Computed values

reaction Si2H6* → 2 SiH3* on Ni-terminated δ-Ni2Si(100) (axes b < a < c) precovered with 2.9 PF3 per nm², A = 1.05 nm² / RPBE//rev-vdW-DF2 (remark: the layer rearranges into a higher form than its reference, and a lower one may exist; the barrier may be too high, as the path starts above the reactants' lowest state; the saddle has no imaginary mode on a rigid slab; the barrier may be too low, as DFT didn't follow the whole path; an earlier saddle may be higher) / Ea of the reverse step, with the products adsorbed apart as the reference: 1.46 eV
surface reaction SiH2Cl2* → SiH2Cl* + Cl* on silicon-terminated tetragonal WSi2(112) precovered with 4.8 CH3/nm², A = 1.24 nm² / r²SCAN+rVV10//rev-vdW-DF2 (remark: the same calculation in rev-vdW-DF2 missed its lab check on clean surfaces' barriers; the surface itself rearranges; the layer rearranges into a higher form than its reference, and a lower one may exist; the barrier may be too high, as the path starts above the reactants' lowest state) / Ea of the reverse step, with the products adsorbed apart as the reference: 1.33 eV
reaction Ru(Cp)* → Ru(cyclo[CCHCHCHCH])* + H* on Ru(0001) precovered with 3.9 O per nm², A = 1.02 nm² / rev-vdW-DF2 (remark: this method missed its lab check on clean surfaces' barriers; an adsorbate's ring lies on the surface, and has nearly left its metal) / Ea of the reverse step, with the products adsorbed apart as the reference: 0.42 eV
elementary step SiH2Cl2* → SiHCl2* + H* on NiSi(111) (Ni/Si termination, CO precoverage 8.6 nm⁻²), A = 1.16 nm² / r²SCAN+rVV10//rev-vdW-DF2 (remark: the same calculation in rev-vdW-DF2 missed its lab check on clean surfaces' barriers; the layer rearranges into a higher form than its reference, and a lower one may exist; the surface itself rearranges; the barrier may be too high, as the path starts above the reactants' lowest state) / Ea of the reverse step, with the products adsorbed apart as the reference: 1.52 eV
SiH4* + Cl* → SiH3* + HCl* on Si-terminated NiSi2(111) with a Cl precoverage of 9.5 per nm², A = 1.15 nm² / optB88-vdW//rev-vdW-DF2 (remark: the same calculation in rev-vdW-DF2 missed its lab check on clean surfaces' barriers; the surface itself rearranges; the layer rearranges into a higher form than its reference, and a lower one may exist; the barrier may be too high, as the path starts above the reactants' lowest state) / Ea of the reverse step, with the products adsorbed apart as the reference: 2.34 eV
the reaction SiH4* → SiH3* + H* on Co/Si-terminated CoSi(100) precovered with 3.4 CO per nm², 1.17 nm² cell / r²SCAN+rVV10//rev-vdW-DF2 (remark: the same calculation in rev-vdW-DF2 missed its lab check on clean surfaces' barriers; the slab's lower magnetic state isn't used) / Ea of the reverse step, with the products adsorbed apart as the reference: 0.58 eV / apparent activation barrier, referenced to the gas-phase reactant: -1.24 eV
SiH2I2(ads) → SiH2I(ads) + I(ads) on Si-terminated TaSi2(10-12), N(CH3)2-precovered at 3.9 nm⁻², A = 1.53 nm² / r²SCAN+rVV10//rev-vdW-DF2 (remark: the same calculation in rev-vdW-DF2 missed its lab check on clean surfaces' barriers; the surface itself rearranges; the layer rearranges into a higher form than its reference, and a lower one may exist; an adsorbed state may be short-lived; only an estimate, as no saddle converged) / Ea of the reverse step, with the products adsorbed apart as the reference: 1.64 eV
surface reaction N2O_ads → NO_ads + N_ads on Mo(110) with 2.7 × 10¹⁴ cm⁻² of preadsorbed CH2CHCH2, A = 1.12 nm² / rev-vdW-DF2 (remark: this method missed its lab check on clean surfaces' barriers) / Ea of the reverse step, with the products adsorbed apart as the reference: 2.32 eV / apparent activation barrier, referenced to the gas-phase reactant: -2.65 eV
H transfer from adsorbed H2O2 to the surface, leaving adsorbed OOH, on Rh(111) already bearing 1.9 MeCp ligands per square nanometer, A = 1.57 nm² / RPBE//rev-vdW-DF2 (remark: an adsorbed state may be short-lived) / Ea of the reverse step, with the products adsorbed apart as the reference: 0.69 eV
HCOOH* → CHOH* + O* on Ir(111) at an hfac precoverage of 1.9 nm⁻², 1.61 nm² cell, hfac: hexafluoroacetylacetonate / RPBE//rev-vdW-DF2 / Ea of the reverse step, with the products adsorbed apart as the reference: 0.67 eV
Si3H8* → SiH3SiH2* + SiH3* on C54-TiSi2(111) (Si-terminated) with 3.7 N(CH3)2/nm² preadsorbed, A = 1.36 nm² / rev-vdW-DF2 (remark: this method missed its lab check on clean surfaces' barriers; the layer rearranges into a higher form than its reference, and a lower one may exist; a lower path, on which other bonds change too, may exist) / Ea of the reverse step, with the products adsorbed apart as the reference: 1.33 eV
decomposition of SiH3Cl* to SiH2Cl* + H* over silicon-terminated tetragonal MoSi2(112) with preadsorbed fluorine (16.9 atoms/nm²), A = 1.24 nm² / optB88-vdW//rev-vdW-DF2 (remark: the same calculation in rev-vdW-DF2 missed its lab check on clean surfaces' barriers; the surface itself rearranges; the layer rearranges into a higher form than its reference, and a lower one may exist; the layer has a lower arrangement that the search missed; may include a further rebuilding of the surface) / Ea of the reverse step, with the products adsorbed apart as the reference: 0.86 eV
SiH4* → SiH3* + H* on CoSi2(111), Si-terminated, 1.3 iPr-amd nm⁻² precoverage, 1.49 nm² cell, iPr-amd: N,N'-diisopropylacetamidinate / RPBE//rev-vdW-DF2 / Ea of the reverse step, with the products adsorbed apart as the reference: 1.78 eV / apparent activation barrier, referenced to the gas-phase reactant: 1.48 eV